compound & symmetry & system & method & result \\
\hline
KLuMnWO6 & P21 & - & r2SCAN+U & net moment 0.00 μB/atom \\
Na3AsS4 & I-43m & no spin & r2SCAN+rVV10 & energy of formation -0.93 eV/atom \\
CaAl$_4$O$_7$ & C2/c & (100) surface plane & DFT-r2SCAN & adsorption energy of H2O on a metal or metalloid ion -0.58 eV; adsorption energy of NH3 on a metal or metalloid ion -0.63 eV; adsorption energy of H2O on a metal or metalloid ion less that of NH3 0.04 eV \\
Mn$_3$GaC & Pm$\bar{3}$m & - & DFT-r2SCAN & energy of formation -0.16 eV/atom \\